amorphous Ta2O5, one H2O molecule, at one cell's lowest site, centred 2.19 Å from the nearest atom of the undisturbed glass, closest contact H to O 2.04 Å, at rest / r2SCAN+rVV10 (remark: a learned potential made the glass; for the intact gas, which may also react with the glass) / total Bader charge of the molecule: 0.05 e / max. bond length (molecule): 0.982 Å / maximum displacement magnitude among the glass matrix atoms: 0.44 Å / glass strain energy: 0.62 eV
2H-WSe2, P in an interstitial position (P(i)), in the growth that favours it most, with chemical potentials relative to the elements of 0 eV for P / r2SCAN+rVV10 with HSE06 band edges (remark: a lower state may be missing; not checked against measurements) / E_form at the VBM (q = +1): 3.03 eV / E_form at the VBM (q = 0): 3.10 eV / E_form at the VBM (q = -1): 3.32 eV / E_form (EF at midgap): 2.57 eV
a-Ga2O3, Ga atom (with a share of the trapped electrons; neighbours O at 1.86, 1.87 and 1.93 Å; nearest metal Ga at 2.39 Å; 2.81 Å from the defect) at interstitial H (charge -1; as a hydroxyl; nearest metals Ga at 2.5 Å, Ga at 2.5 Å, Ga at 2.8 Å, Ga at 3.0 Å and Ga at 3.0 Å) / LAK ΔSCF on r2SCAN geometries (remark: not checked against measurements; a learned potential made the glass; metals trap two of the electrons, and in HSE06 such forms are almost never as stable as charge +1; includes a lasting rearrangement of the glass; without the cell's charged background, about 0.2 eV higher per unit of positive charge) / Ga 2p XPS binding energy shift vs. the mean over Ga atoms in the defect-free film: -0.71 eV
bare Co(0001), tricarbonyl(trimethylenemethane)ruthenium adsorbed on a full inhibitor layer of butanethiol (bound by BuSH → C4H9S* + ½ H2; 6.1 per nm²), less one molecule per cell,, 1.47 nm² cell, gas at 10 Pa / transition-state theory on optB88-vdW//r2SCAN+rVV10 (remark: not checked against measurements; with estimated vibrations) / log10 of the equilibrium site occupancy (fraction of sites) by the intact molecule at 250 °C, neglecting reactions: -9.6
a shorted capacitor of tetragonal (P4mm) PbTiO3 (001) between SrO-ended SrIrO3(001) electrodes, 17 cation planes thick, ending in TiO2, cubic perovskite SrIrO3 strained to fit the film, abrupt single-domain model, at the interface that the polarization points toward / r2SCAN+rVV10 (remark: not checked against measurements) / number of contacts per unit area between film Ti and electrode Sr atoms: 26.6 per nm² / closest Ti(film)···Sr(electrode) contact: 3.40 Å / avg. contact length, film Ti to electrode Sr: 3.40 Å / number of contacts per unit area between film Pb and electrode Sr atoms: 6.6 per nm² / closest Pb(film)···Sr(electrode) contact: 3.96 Å / avg. contact length, film Pb to electrode Sr: 3.96 Å
Cu2O(100) slab with 5.6 bridge-bonded OH per nm² (native Cu oxide model), reaction Zr(NMe2)4 → Zr(NMe2)3* + NMe2* (with further changes of bonds; Zr(NMe2)4 = tetrakis(dimethylamido)zirconium), 1.43 nm² cell, gas at 10 Pa / transition-state theory on HSE06-D3(BJ)//r2SCAN+rVV10 (remark: r2SCAN+rVV10 missed its lab check on sticking probabilities; crowded by its periodic images; includes a rearrangement of the surface; other bonds change too; the product can fall back, so it assumes a further step that takes 1 s; the saddle may be that of another motion; with estimated vibrations) / log10 of the net turnover frequency in s⁻¹ at 150 °C, neglecting competing reactions: 1.8 / log10 of the net turnover frequency in s⁻¹ at 250 °C, neglecting competing reactions: -2.2 / log10 of the net turnover frequency in s⁻¹ at 350 °C, neglecting competing reactions: -4.9 / log10 of the net turnover frequency in s⁻¹ at 450 °C, neglecting competing reactions: -6.9
a-InGaZnO4, In atom (neighbours O at 2.09, 2.14, 2.17, 2.32 and 2.41 Å; H at 1.90 Å; nearest metal Zn at 3.05 Å; 1.9 Å from the defect) at interstitial H (charge -1; as H on metal; nearest metals In at 1.9 Å, Zn at 2.1 Å, Ga at 2.1 Å, Zn at 2.3 Å and In at 3.1 Å) / LAK on r2SCAN geometries (remark: such values missed their lab check, which had only other elements; a learned potential made the glass; usually not the lowest form at this charge) / ¹¹⁵In nuclear quadrupole coupling constant (C_Q): 300 MHz / asymmetry ηQ of the quadrupole coupling tensor: 0.28
Ru (0001), bare, reaction RuCp2 → C10H9Ru* + H* (by C-H scission; RuCp2 = bis(cyclopentadienyl)ruthenium) at a full inhibitor layer of butanal (bound by butanal → C4H7O* + ½ H2; 3.8 per nm²), less one molecule per cell,, 1.57 nm² cell, gas at 10 Pa / transition-state theory on rev-vdW-DF2//r2SCAN+rVV10 (remark: not checked against measurements; assumes that the H is carried off; the inhibitors move aside, over an unknown barrier; with estimated vibrations) / log10 of the net turnover frequency in s⁻¹ at 150 °C, neglecting competing reactions: 4.2 / log10 of the net turnover frequency in s⁻¹ at 250 °C, neglecting competing reactions: 4.1 / log10 of the net turnover frequency in s⁻¹ at 350 °C, neglecting competing reactions: 3.7